DFT results

compound, case, theory, remark, "core-level Mo 3d5/2 binding energy (from the Fermi level, calibrated to one measured line) [eV]", core-level Mo 3d5/2 binding-energy shift (relative to the substrate's own line) [eV], initial-state part of the Mo 3d5/2 shift (relative to the substrate's own line) [eV], final-state (screening) part of the Mo 3d5/2 shift (relative to the substrate's own line) [eV]
clean (110) surface of molybdenum, "surface Mo atom (bonded to 10 Mo, and to Cl and W of the adsorbate; 0.1 Å above the adsorbate-free surface's top heavy atom) beside intact adsorbed WOCl4, adsorbed at a surface density of 0.89 × 10¹⁴ per cm²", r²SCAN ΔSCF on r²SCAN+rVV10 geometries, "its lab check passed, but had no case like this; partly dissociated, with a bond stretched by over 18%; at best metastable, as a reacted form is lower", 227.69, -0.20, -0.04, -0.16